Calculated properties

We ran GGA-PBEsol on cubic ordered Hf₀.₇₅Zr₀.₂₅C (Pm3̄m) and found that its resistivity at 300 K is 15.1 μΩ cm.
We ran r²SCAN on CuSe2 (Pnnm) and found that its resistivity at 300 K is 26.5 μΩ cm.
We ran GGA-PBEsol on tetragonal Ag-Sc-Zr compound AgScZr₂ (P4mm) and found that its resistivity at 300 K is 56.6 μΩ cm.
When BaMg4La (F-43m) is calculated with GGA-PBEsol, the resistivity at 300 K is 68.0 μΩ cm.